DFT results

When CsRb2I3 (P-3m1) is calculated with DFT-LDA, the elastic constant C13 is 16.26 GPa, the elastic constant C33 is 21.48 GPa, the elastic constant C44 is 14.72 GPa, the Poisson's ratio (Hill average) is 0.324, the longitudinal speed of sound in a polycrystal is 2.599 km/s and the transverse speed of sound in a polycrystal is 1.327 km/s.